Calculated properties

With PBE, we obtain for the (10-10) surface of C14 TaCo2 (P63/mmc) (8.3 Å film) an avg. NN distance rNN of 2.442 Å, a slab thickness d between the centres of the outermost atoms of 6.983 Å and a shortest nearest-neighbor distance of 2.242 Å.